Computed values

Q: What does r²SCAN give for hexagonal Sr2Ge (No. 194)?
A: The imaginary part of the interband dielectric function at 3 eV is 8.1 and the imaginary part of the interband dielectric function at 5 eV is 6.5.

Task: estimate the r²SCAN result for Y3RuIn3Sn2 (P-62m).
Answer: imaginary part of the interband dielectric function at 0.5 eV 14, imaginary part of the interband dielectric function at 0.75 eV 19, imaginary part of the interband dielectric function at 1 eV 25, imaginary part of the interband dielectric function at 1.25 eV 18, imaginary part of the interband dielectric function at 1.5 eV 23 and imaginary part of the interband dielectric function at 2 eV 17

Task: estimate the r²SCAN result for tetragonal La2Ni4CuSn3 (No. 115).
Answer: imaginary part of the interband dielectric function at 0.5 eV 70, imaginary part of the interband dielectric function at 0.75 eV 31, imaginary part of the interband dielectric function at 1 eV 22, imaginary part of the interband dielectric function at 1.25 eV 19, imaginary part of the interband dielectric function at 1.5 eV 20 and imaginary part of the interband dielectric function at 2 eV 13

Q: What does r²SCAN give for Zr3InC (Cmcm)?
A: The imaginary part of the interband dielectric function at 0.5 eV is 32, the imaginary part of the interband dielectric function at 0.75 eV is 18, the imaginary part of the interband dielectric function at 1 eV is 12, the imaginary part of the interband dielectric function at 1.25 eV is 14, the imaginary part of the interband dielectric function at 1.5 eV is 16 and the imaginary part of the interband dielectric function at 2 eV is 17.